DFT results

Within r2SCAN+rVV10, orthorhombic Y₅BiTe₄ in #71 is found to have a number of 4d electrons per yttrium atom in filled states of 2.2, a number of 6s electrons per bismuth atom in filled states of 1.6, a band center ε_6s − EF of occupied Bi states of -11.67 eV, a number of 6p electrons per bismuth atom in filled states of 3.9, a band center ε_6p − EF of occupied Bi states of -3.05 eV and a number of 5s electrons per tellurium atom in filled states of 1.6.
Within r2SCAN meta-GGA, orthorhombic CuAu₂Ga₂ in #36 is found to have a reflectance (λ = 450 nm) of 64 %, a reflectance (λ = 550 nm) of 65 %, a reflectance (λ = 633 nm) of 68 % and a reflectance (λ = 650 nm) of 68 %.
orthorhombic CsBa₂CoO₄ in #63 was studied in r2SCAN+U, where its molecular-field ordering temperature equals 106 K, its asymptotic Curie temperature equals -105 K, its magnon bandwidth equals 14 meV and its speed of the fastest magnons equals 7.2 km s⁻¹.
HfTiSi in P-62m was studied in r2SCAN meta-GGA, where its reflectance (λ = 450 nm) equals 40 %, its reflectance (λ = 550 nm) equals 51 %, its reflectance (λ = 633 nm) equals 56 % and its reflectance (λ = 650 nm) equals 56 %.
Within r2SCAN meta-GGA, MnAsS in Pmn21 is found to have a minimum arsenic–sulfur bond distance d_min of 2.30 Å and a minimum manganese–sulfur bond distance d_min of 2.47 Å.
Within r2SCAN+rVV10, orthorhombic AuScSnTe₃ in #63 is found to have an electronic density of states at the Fermi level N(EF) of 0.10 per eV per atom.
Within r2SCAN+rVV10 shifted to the HSE06 gap, tetragonal CoCd₄Po₅ in #82 is found to have an index of refraction at 589 nm for light polarized perpendicular to the c-axis of 3.15 and a RI at 589 nm (along c) of 3.17.
Within r2SCAN meta-GGA, tetragonal Nb₂VMn₅B₂ in #127 is found to have a magnetic polarization J of 0.59 T and a spin polarization P at the Fermi energy of -9 %.
Within r2SCAN meta-GGA, Ti2NbSi in Cmcm is found to have a Re εr at 633 nm wavelength of 0.78 and an imaginary dielectric function ε2(633 nm) of 25.
Within r2SCAN meta-GGA, trigonal CaMg₅P₄ in #164 is found to have an incompressibility of 64 GPa.
Within r2SCAN meta-GGA, tetragonal Sr₂Cu₃Ga₅ in #115 is found to have an electronic density of states at the Fermi level N(EF) of 0.33 per eV per atom.
Within HSE06 hybrid DFT, triclinic Cr₂RuSe₄ in #2 is found to have a calculated energy gap of 0.66 eV.
Within r2SCAN shifted to the HSE06 gap, Ba8PtSi2O14 in C2/m is found to have a static refractive index n(0) of 1.92, a high-frequency relative permittivity of 3.67, a n(589 nm) of 1.95, a static electronic birefringence of 0.065, a double refraction for 589 nm light of 0.072 and an Abbe number Vd of 35.
Within r2SCAN+rVV10, monoclinic La₄SiTe₂Se in #10 is found to have a Re εr at 633 nm wavelength of 4.2 and an imaginary dielectric function ε2(633 nm) of 5.7.
Within r2SCAN meta-GGA, tetragonal HfCrAl₅ in #123 is found to have a minimum chromium–aluminum bond distance d_min of 2.52 Å, a first-neighbor distance r(Al–Al) of 2.80 Å and a minimum hafnium–aluminum bond distance d_min of 2.89 Å.
Within r2SCAN meta-GGA, Ca2Ir3Ga9 in C2/c is found to have a mean atomic volume of 16.8 Å3/atom.
CsCeCoS3 in Cmcm was studied in r2SCAN+rVV10, where its electronic density of states at the Fermi level N(EF) equals 0.36 per eV per atom.
Within r2SCAN meta-GGA, orthorhombic MnB₄ in #71 is found to have a max. atomic-sphere spin moment ms of 0.75 μ_B.
Within r2SCAN+rVV10, triclinic C₂₂H₂₀N₆O₁₀Zn in #2 is found to have a number of 3d electrons per zinc atom in filled states of 10, a centre of gravity of the occupied Zn 3d states with respect to the top of the valence band of -4.42 eV, a number of 2p electrons per carbon atom in filled states of 2.6, a centre of gravity of the occupied C 2p states with respect to the top of the valence band of -5.41 eV, a number of 2p electrons per oxygen atom in filled states of 4.8 and a centre of gravity of the occupied O 2p states with respect to the top of the valence band of -4.01 eV.
Within r2SCAN meta-GGA, tetragonal Pt₄GeSi in #123 is found to have an elastic constant C11 of 295 GPa, an elastic constant C12 of 215 GPa, an elastic constant C13 of 162 GPa, an elastic constant C33 of 248 GPa, an elastic constant C44 of 56.5 GPa and an elastic constant C66 of 158 GPa.
Within r2SCAN meta-GGA, tetragonal FePdPtCu in #119 (remark: metallic, and in good metals electrons carry most of the heat) is found to have a bulk/shear modulus ratio of 2.66, a longitudinal sound velocity of 4.83 km s⁻¹, a S-wave velocity VS of 2.42 km s⁻¹, an average sound velocity of 2.71 km s⁻¹, a Debye temp. of 338 K and a minimum lattice thermal conductivity of 0.94 W m-1 K-1.
Within r2SCAN meta-GGA, CaHf2Ni9 in R-3m is found to have a principal EFG component Vzz at the Ca site of 2.02 ×10²¹ V/m², a calcium electric field gradient (EFG) asymmetry parameter of 0.00, a size of the Ca NMR quadrupolar coupling CQ of 2.00 MHz, a highest nuclear quadrupole resonance frequency of calcium of 0.428 MHz, a principal EFG component Vzz at the Hf site of 8.01 ×10²¹ V/m² and a hafnium electric field gradient (EFG) asymmetry parameter of 0.00.
orthorhombic Cr₃Mn₅ in #65 was studied in r2SCAN meta-GGA, where its electronic density of states at the Fermi level N(EF) equals 0.52 per eV per atom.
Within r2SCAN meta-GGA, Cs2SnAs2O6 in P-3m1 is found to have a number of 4s electrons per arsenic atom in filled states of 1.3, a centre of gravity of the occupied As 4s states with respect to the top of the valence band of -6.83 eV, a number of 4p electrons per arsenic atom in filled states of 1.8, a centre of gravity of the occupied As 4p states with respect to the top of the valence band of -3.64 eV, a number of 2p electrons per oxygen atom in filled states of 5.0 and a centre of gravity of the occupied O 2p states with respect to the top of the valence band of -2.86 eV.
Ba2Pd2GaAl in Ibam was studied in r2SCAN+rVV10, where its hyperbolic spectral bandwidth Δ(ħω) equals 0.00 eV and its mean imaginary dielectric constant ε₂ due to interband transitions at wavelengths of 800 to 2500 nm equals 28.
Within r2SCAN meta-GGA, orthorhombic Sr₂Zn₃Ge in #25 is found to have a ΔHf of -0.41 eV atom⁻¹.
monoclinic RhSi in #14 was studied in r2SCAN meta-GGA, where its minimum rhodium–silicon bond distance d_min equals 2.40 Å.
tetragonal Na₂CaBiH in #123 was studied in r2SCAN shifted to the HSE06 gap with spin–orbit coupling, where its calculated absorption threshold measured from the band-gap energy equals 1.05 eV, its energy at which direct absorption first reaches 10 per micrometre equals 2.19 eV, its absorption coefficient at 589 nm from direct transitions equals 8.3 per μm and its limiting efficiency of a 0.5-micrometre-thick solar cell based on the direct absorption spectrum equals 3.9 %.
Within r2SCAN+U, rhombohedral Ra₂LaWO₆ in #166 is found to have an energy separation to the next valence band of the same spin of 2.44 eV.
monoclinic Zr₂RuGe₂ in #12 was studied in r2SCAN meta-GGA, where its PDOS(EF) of zirconium 4d orbitals per eV per atom of Zr equals 0.49, its PDOS(EF) of ruthenium 4d orbitals per eV per atom of Ru equals 0.51, its PDOS(EF) of germanium 4s orbitals per eV per atom of Ge equals 0.006 and its PDOS(EF) of germanium 4p orbitals per eV per atom of Ge equals 0.098.
Within r2SCAN meta-GGA, tetragonal YAuO in #129 is found to have a Re εr at 633 nm wavelength of 7.0 and an imaginary dielectric function ε2(633 nm) of 23.
triclinic C₁₀H₉I₃N₂ in #2 was studied in r2SCAN with spin–orbit coupling, where its spin splitting ΔEVB equals 0.00 meV, its spin-splitting parameter α of the valence band equals 0.00 eV Å, its energy separation of the spin-split conduction bands equals 0.00 meV and its spin-splitting parameter α of the conduction band equals 0.00 eV Å.